Calculated properties

## NbWS2Te2, two-dimensional crystal
DFT (PBEsol) results
mean density of states in a window of roughly ±0.2 eV centred on EF: 0.771 states/eV per atom

## AuScSTe (space group R3m, no. 160), same cell size and shape as AuAlSTe
DFT-LDA results
remark: doubtful
mean density of states in a window of roughly ±0.2 eV centred on EF: 0.080 states/eV per atom